Computed values

With rev-vdW-DF2, we obtain for an ordered monolayer of the sulfonic acid C12H26O3S (R-SO3H → RSO3* + H*, R = dodecyl, H* on a surface anion) on unpassivated (0001) face of hexagonal La2O3 (grafting density 4.99 molecules/nm², 2 per simulation cell) (remark: this kind of calculation missed its lab check; such tilts were far too large; includes a rearrangement of the surface) a mean tilt of the tails from the surface normal of 40.5 degrees.
Calculations on an ordered monolayer of the phosphonic acid C11H26NO3P (R-PO(OH)2 → RPO3H* + H*, R = 11-aminoundecyl, H* on a surface anion) on clean AlN(10-10) surface (grafting density 4.32 molecules/nm², 2 per simulation cell) with rev-vdW-DF2 (remark: this kind of calculation missed its lab check; such tilts were far too large; protons moved, so the layer isn't quite the equation's product; the molecules pull a cation off the surface, and may etch it) yield a mean tilt of the tails from the surface normal of 40 degrees.
With rev-vdW-DF2, we obtain for an ordered monolayer of the carboxylic acid C9H18O2 (R-COOH → RCOO* + ½ H2, R = octyl) on bare Ni(111) (5.5 molecules per nm², 2 per cell) (remark: this kind of calculation missed its lab check; such tilts were far too large) a mean tilt of the tails from the surface normal of 22.5 degrees.
Calculations on an ordered monolayer of the phosphonic acid C4H11O3P (R-PO(OH)2 → RPO3H* + ½ H2, R = butyl) on clean Ta(110) (grafting density 3.72 molecules/nm², 2 per simulation cell) with rev-vdW-DF2 (remark: this kind of calculation missed its lab check; such tilts were far too large) yield a mean tilt of the tails from the surface normal of 48 degrees.
With rev-vdW-DF2, we obtain for an ordered monolayer of the thiol C6H6S (R-SH → RS* + ½ H2, R = phenyl) on clean Mo(110) (grafting density 4.09 molecules/nm², 2 per simulation cell) (remark: this kind of calculation missed its lab check; such tilts were far too large; a ring has leant over, and binds through its carbons) a mean tilt of the tails from the surface normal of 42 degrees.
With rev-vdW-DF2, we obtain for an ordered monolayer of the thiol C4H10S (R-SH → RS* + ½ H2, R = butyl) on clean β-Mo2N(001) slab (grafting density 3.69 molecules/nm², 2 per simulation cell) (remark: this kind of calculation missed its lab check; r2SCAN+rVV10's magnetism here may be an artefact; such tilts were far too large) a mean tilt of the tails from the surface normal of 62.5 degrees.
Calculations on an ordered monolayer of the carboxylic acid C12H24O2 (R-COOH → RCOO* + ½ H2, R = undecyl) on clean Ag(111) (grafting density 3.97 molecules/nm², 2 per simulation cell) with rev-vdW-DF2 (remark: this kind of calculation missed its lab check; such tilts were far too large) yield a mean tilt of the tails from the surface normal of 49.5 degrees.
With rev-vdW-DF2, we obtain for an ordered monolayer of the amine C12H27N (R-NH2 → RNH2*, R = dodecyl) on bare WC(0001), ending in W (grafting density 5.47 molecules/nm², 2 per simulation cell) (remark: this kind of calculation missed its lab check; such tilts were far too large) a mean tilt of the tails from the surface normal of 25.5 degrees.
With rev-vdW-DF2, we obtain for an ordered monolayer of the phosphonic acid C4H11O3P (R-PO(OH)2 → RPO3H* + H*, R = butyl, H* on a surface anion) on bare GaN(10-10) (4.06 molecules per nm², 2 per cell) (remark: this kind of calculation missed its lab check; such tilts were far too large; protons moved, so the layer isn't quite the equation's product) a mean tilt of the tails from the surface normal of 33 degrees.
With rev-vdW-DF2, we obtain for an ordered monolayer of the carboxylic acid C13H26O2 (R-COOH → RCOO* + ½ H2, R = dodecyl) on bare CoSi2(111), ending in a Si-Co-Si trilayer (grafting density 5.47 molecules/nm², 2 per simulation cell) (remark: this kind of calculation missed its lab check; such tilts were far too large; includes a rearrangement of the surface) a mean tilt of the tails from the surface normal of 20.5 degrees.
Calculations on an ordered monolayer of the carboxylic acid C11H5F17O2 (R-COOH → RCOO* + ½ H2, R = 1H,1H,2H,2H-perfluorodecyl) on bare RuAl(110) (2.28 molecules per nm², 2 per cell) with rev-vdW-DF2 (remark: this kind of calculation missed its lab check; r2SCAN+rVV10's magnetism here may be an artefact; such tilts were far too large) yield a mean tilt of the tails from the surface normal of 56.5 degrees.
With rev-vdW-DF2, we obtain for an ordered monolayer of the phosphonic acid C7H9O3P (R-PO(OH)2 → RPO3H* + ½ H2, R = benzyl) on bare NiAl(110) (4.33 molecules per nm², 2 per cell) (remark: this kind of calculation missed its lab check; such tilts were far too large) a mean tilt of the tails from the surface normal of 37.5 degrees.